Within DD-PBE0 on HSE06 geometries, Hf on Al's site next to O on N's site in wurtzite AlN (P63mc) (charge +1, spin 1/2, about C1 symmetry, nucleus: Al with 4 N at 1.88 to 1.90 Å, 5.28 Å from the atom with the most spin) is found to have a quadrupole coupling eQVzz/h of ²⁷Al of -1.78 MHz and a net spin on the atom (in its Voronoi cell) of 0.010 electrons.
Within HSE06, Zn on Al's site next to a vacancy of Al in alpha-Al2O3 (R-3c) (charge -1, spin 3/2, about C1 symmetry, nucleus: Al with 6 O at 1.82 to 2.00 Å, 3.71 Å from the atom with the most spin, mean of 2 alike) (remark: the ground state is unsure) is found to have a quadrupole coupling eQVzz/h of ²⁷Al of 3.37 MHz, a field-gradient asymmetry η of 0.51, a net spin on the atom (in its Voronoi cell) of -0.006 electrons, a net s spin on the atom (in its PAW sphere) of -0.003 electrons, a net p spin on the atom (in its PAW sphere) of -0.004 electrons and a net d spin on the atom (in its PAW sphere) of -0.001 electrons.